Q: What does hybrid DFT (HSE06) give for monoclinic NaAlSe$_2$O$_8$ [C2/m]?
A: The calculated band gap is 5.3 eV.

Q: What does DFT (r2SCAN) give for hexagonal In$_3$AlO$_6$ [P$\bar{6}$m2] (uniaxial strain ∥ [11$\bar{2}$0]: -0.8%)?
A: The calculated band gap is 1.7 eV.

Q: What does HSEsol give for Fr3At2IBr3Cl3 [Cm]?
A: The calculated band gap is 2.8 eV.

Task: estimate the hybrid DFT (HSE06) result for Mo3Ag2Cu3 [Amm2] (on the lattice of Mo3Rh2Cu3).
Answer: calculated band gap 0.0 eV

Task: estimate the DFT (r2SCAN) result for monoclinic Cu$_3$In$_2$ScO$_6$ [C2/m] (lattice fixed to that of Cu$_3$In$_2$AlO$_6$).
Answer: calculated band gap 1.6 eV

Q: What does HISS+SOC give for tetragonal PtS [P4$_2$/m] (biaxial ε$_∥$ = -1.5%, (001) plane)?
A: The calculated band gap is 1.9 eV.
In experiments on unstrained PtS (tetragonal, B17, P42/mmc), the optical gap is 0.8 eV (polycrystal).

Task: estimate the hybrid DFT (HSE06) result for orthorhombic SrPbHf$_2$S$_6$ [Imm2].
Answer: calculated band gap 2.0 eV

Task: estimate the DFT-PBEsol result for Ag4S3O3 [P1] (+2% biaxial strain in the (100) plane, other dimensions held) (remark: doubtful: the gap is so narrow that the bands may be crossed or inverted).
Answer: calculated band gap 0.1 eV

Q: What does LDA+U give for VClBr3 [Pmn21] (at 2 GPa)?
A: The calculated band gap is 0.9 eV.

Q: What does DFT-PBEsol give for LiZrRhSn [F-43m] (-2.25% biaxial strain in the (001) plane, other dimensions held)?
A: The calculated band gap is 1.4 eV.

Q: What does hybrid DFT (HSE06) give for CuAsTe [Pmn21]?
A: The calculated band gap is 0.0 eV.

Task: estimate the OFR2 result for InN (+3% shear deformation between [1$\bar{1}$00] and [0001]).
Answer: calculated band gap 0.0 eV
When unstrained InN (P63mc) is measured, the band gap is 0.7 eV (approximate).

Q: What does DFT (r2SCAN) give for rhombohedral SrMgAuAg [R3m]?
A: The calculated band gap is 0.0 eV.

Task: estimate the hybrid DFT (HSE06) result for monoclinic Cs$_2$Cd$_2$SSe$_2$ [C2/m] (lattice fixed to that of Rb$_2$Cd$_2$SSe$_2$).
Answer: calculated band gap 2.5 eV

Q: What does optPBE-vdW give for hexagonal YZnP [P$\bar{6}$m2]?
A: The calculated band gap is 0.0 eV.

Q: What does DFT (r2SCAN) give for hexagonal Ti$_6$InSn$_2$ [P$\bar{6}$2m]?
A: The calculated band gap is 0.0 eV.

Q: What does DFT (r2SCAN) give for AgNO3 [R-3c]?
A: The calculated band gap is 1.9 eV.

Q: What does DFT (r2SCAN) give for trigonal In$_3$NAsSb [P3m1] (uniaxial strain ∥ [1$\bar{1}$00]: -0.5%)?
A: The calculated band gap is 0.0 eV.

Task: estimate the DFT (r2SCAN) result for Nowotny–Juza LiZnAs (at 3 GPa).
Answer: calculated band gap 1.4 eV
Measurements on LiZnAs (F-43m) at ambient pressure find a band gap of 1.51 eV.

Task: estimate the hybrid DFT (HSE06) result for Ca4ZnO5 [I4] (+3.6% shear strain between [001] and [110]).
Answer: calculated band gap 4.8 eV

Q: What does DD-r2SCANH give for tetragonal Mg$_2$SiO$_4$ [I$\bar{4}$2d]?
A: The calculated band gap is 8.7 eV.
As measured, Mg2SiO4 (forsterite, Pnma) has a band gap of 8.4 eV (single crystal).

Q: What does DFT (r2SCAN) give for monoclinic Au$_2$CaSiSe$_2$Te$_2$ [C2] (remark: doubtful: the cell's symmetry or starting geometry may have kept it from a lower structure)?
A: The calculated band gap is 0.5 eV.

Task: estimate the DFT (r2SCAN) result for tetragonal Y$_2$ScRh$_3$ [P4/mmm].
Answer: calculated band gap 0.0 eV

Q: What does GLLB-SC give for trigonal TiSi$_3$C$_4$ [P3m1] (at 7.5 GPa)?
A: The calculated band gap is 1.8 eV.